Q: What does HSE06 ΔSCF on r2SCAN+rVV10 geometries give for a C atom (in C2H5OSb; bonded to 3 H and C) of the adsorbed product of the step O-H* + O-Sb(OEt)2* → (O)2Sb(OEt)* + EtOH (earlier: Sb(OEt)3 binds at O-H and loses OEt as EtOH) on non-crystalline SiO2 carrying 4.1 OH per nm² of surface (surface coverage 0.69 nm⁻²) (remark: its lab check passed, but had no case like this; one small patch, and a learned potential made the glass; the surface is metastable, as it has a lower form; the product may have lower forms; less sure, as electrons probably drifted into a level that the hole pulls down)?
A: The core-level C 1s binding energy (from the vacuum level of the adsorbate-free surface, calibrated to one measured line) is 290.23 eV.

Q: What does PBEsol ΔSCF on r2SCAN+rVV10 geometries give for a C atom (bonded to H and 2 C; one of 5 alike) of intact adsorbed aniline on bare β-Si3N4(10-10) (coverage 0.76 per nm²) (remark: its lab check passed, but had no case like this; at best metastable, as a reacted form is lower; a bond of the surface opens; less sure, as electrons probably drifted into a level that the hole pulls down)?
A: The core-level C 1s binding energy (from the vacuum level of the adsorbate-free surface, calibrated to one measured line) is 291.45 eV.